* Pt3Zn3SnSb (Pmm2), +1.5% biaxial strain in the (100) plane: PBE largest Sb–ligand distance in the first coordination shell 3.122 Å, out-of-plane strain ε⊥ for the (100) orientation -2.235 %
* Al5HfCaSb5 (Cm, monoclinic), +1% (010) biaxial strain: PBEsol largest Sb–ligand distance in the first coordination shell 3.675 Å, out-of-plane strain ε⊥ for the (010) orientation -0.906 %